| Crystal | Space group | System | Functional | Remark | Result |
|---|---|---|---|---|---|
| monoclinic ordered Sn$_{0.5}$Si$_{0.5}$O$_{2}$ | P2$_{1}$/c | (001) plane strained biaxially by -2.4% | r2SCAN | - | hole mass (harmonic mean over directions) 1.409 m_e; energy relative to the unstrained cell 17.41 meV/atom; mean in-plane stress, positive in tension -11.88 GPa |
| monoclinic ordered W$_{0.25}$Mo$_{0.75}$SSe | Pm | (001) plane strained biaxially by +1% | GFN1-xTB (tight binding) | doubtful: it relaxed to a cell whose proportions differ from the given one's by over 8% | hole mass (harmonic mean over directions) 0.949 m_e; energy relative to the unstrained cell 2.118 meV/atom; mean in-plane stress, positive in tension 1.765 GPa |
| tetragonal BiGaO$_{3}$ | I4/mcm | - | PBE | doubtful | hole mass (harmonic mean over directions) 1.516 m_e |
| monoclinic TaVO$_{5}$ | P2$_{1}$/m | - | PBEsol | - | hole mass (harmonic mean over directions) 2.535 m_e |
| α-Cs3Sb2Cl9 | P321 | -2.25% biaxial strain in the (11-20) plane, other dimensions held | BLYP | - | hole mass (harmonic mean over directions) 0.962 m_e |
| orthorhombic AuBiCl$_{4}$ | Cmmm | - | LDA | doubtful | hole mass (harmonic mean over directions) 1.468 m_e |
| trigonal TiSiO$_{4}$ | P321 | - | LDA | doubtful | hole mass (harmonic mean over directions) 2.241 m_e |
| monoclinic Li$_{2}$CdSiO$_{4}$ | C2/m | (001) plane strained biaxially by -2.4% | PBE | - | hole mass (harmonic mean over directions) 1.243 m_e; energy relative to the unstrained cell 8.124 meV/atom; mean in-plane stress, positive in tension -5.675 GPa |
| tetragonal PbSnF$_{2}$Br$_{2}$ | P4mm | - | r2SCAN | - | hole mass (harmonic mean over directions) 1.231 m_e |
| monoclinic Ca$_{3}$Ti$_{2}$SnO$_{9}$ | Pm | keeping the Pb$_{3}$Ti$_{2}$SnO$_{9}$ lattice | LAK | doubtful | hole mass (harmonic mean over directions) 1.732 m_e |
| Cs2SnBr3I3 | R3m | - | r2SCAN | - | hole mass (harmonic mean over directions) 0.862 m_e |
| Cd2SeS | Pmn21 | +1.5% biaxial strain in the (001) plane, other dimensions held | r2SCAN | doubtful | hole mass (harmonic mean over directions) 0.305 m_e |
| SnSi3O8 | C2/m | - | PBE+D3(BJ) | - | hole mass (harmonic mean over directions) 1.332 m_e |
| BN | - | nanosheet | PBEsol+D3(BJ) | - | hole mass (harmonic mean over directions) 0.630 m_e |
| orthorhombic MgSiN2 | Pna21 | +3% biaxial strain in the (010) plane | PBEsol | - | hole mass (harmonic mean over directions) 1.488 m_e; mean in-plane stress, positive in tension 8.617 GPa |
| orthorhombic CeZr$_{3}$O$_{8}$ | Amm2 | - | rev-vdW-DF2 | - | hole mass (harmonic mean over directions) 1.964 m_e |
| YNbO4 | P21/c | -1.2% uniaxial strain along [001] | revPBE | doubtful: the differences between the cells may be largely numerical noise or rounding | hole mass (harmonic mean over directions) 5.091 m_e |
| Ag3CuS2 | Ibam | - | WC | - | hole mass (harmonic mean over directions) 1.007 m_e |
| monoclinic Cd$_{3}$SeTe$_{2}$ | Cm | +0.5% [001] uniaxial strain | PBE | - | hole mass (harmonic mean over directions) 0.146 m_e |
| orthorhombic ordered Mg$_{0.75}$Zn$_{0.25}$S$_{0.75}$Se$_{0.25}$ | Pmm2 | (001) plane strained biaxially by -2% | PBEsol | doubtful | hole mass (harmonic mean over directions) 0.842 m_e |
| trigonal ordered CuIn$_{0.25}$Ga$_{0.75}$O$_{2}$ | P$\bar{3}$m1 | - | r2SCAN | doubtful | hole mass (harmonic mean over directions) 3.341 m_e |
| LiHV2O6 | R3 | - | PBE | doubtful | hole mass (harmonic mean over directions) 3.117 m_e |
| W3MoO12 | I4mm | -3% biaxial strain in the (001) plane | PBEsol | doubtful: the gap is so narrow that the bands may be inverted | hole mass (harmonic mean over directions) 1.538 m_e |
| LaY3Si6N8O6 | Cm | - | PBEsol | - | hole mass (harmonic mean over directions) 1.394 m_e |